Within DFT (r2SCAN), a neutral Mg vacancy (13-fold site) in Mg6YAg4 (space group P-6m2) (33-atom cell) is found to have a DOS near EF (about ±0.4 eV) of 0.412 states/eV per atom.
Neutral Vac_Zn in Mg5Ag2Zn (space group Pbam) (32-atom simulation cell) was studied in HISS, where its DOS near EF (about ±0.4 eV) equals 0.254 states/eV per atom.
Within DFT (r2SCAN), MgNbPd6 (space group P4/mmm) is found to have a DOS near EF (about ±0.4 eV) of 0.487 states/eV per atom.
Within HSE06+D3(BJ), AgS2 (space group Fmmm) is found to have a DOS near EF (about ±0.4 eV) of 0.113 states/eV per atom.
Fe9Co2Pt (space group P4/mmm) was studied in DFT (r2SCAN), where its DOS near EF (about ±0.4 eV) equals 0.437 states/eV per atom, its spin polarisation in the vicinity of the Fermi level equals -40.99 % and its highest spin magnetic moment among all atomic sites equals 3.029 μB.
Sr4Pd2Au (space group R-3m) was studied in DFT (r2SCAN), where its DOS near EF (about ±0.4 eV) equals 0.542 states/eV per atom.
Y8Ge5S (space group I-4) was studied in r²SCAN+rVV10, where its DOS near EF (about ±0.4 eV) equals 0.650 states/eV per atom.
Ca substituting for Sr in SrFeB (space group P4/nmm) (1 in 8) was studied in hybrid DFT (HSE06), where its DOS near EF (about ±0.4 eV) equals 0.386 states/eV per atom, its spin polarisation in the vicinity of the Fermi level equals -2.80 %, its total magnetic moment per cell equals 11.15 μB and its highest spin magnetic moment among all atomic sites equals 1.549 μB.
Within HSEsol, Co_Pd in BaLaPd2Ga2 (space group P-3m1) (substitution level 1/8) is found to have a DOS near EF (about ±0.4 eV) of 0.636 states/eV per atom.
A neutral C interstitial in Hf6VSb2 (space group P31m) (27-atom cell) was studied in r²SCAN+SOC, where its DOS near EF (about ±0.4 eV) equals 0.675 states/eV per atom.
Within mBEEF, Mg4Y5Ag (space group P4/mmm) is found to have a DOS near EF (about ±0.4 eV) of 0.893 states/eV per atom.
Within DFT (r2SCAN), a neutral S vacancy (site 2 of 4) in Hf3VS8 (space group P2/m) (24-atom cell) is found to have a DOS near EF (about ±0.4 eV) of 0.356 states/eV per atom, a spin polarisation in the vicinity of the Fermi level of 49.80 %, a total magnetic moment per cell of 1.434 μB and a highest spin magnetic moment among all atomic sites of 1.391 μB.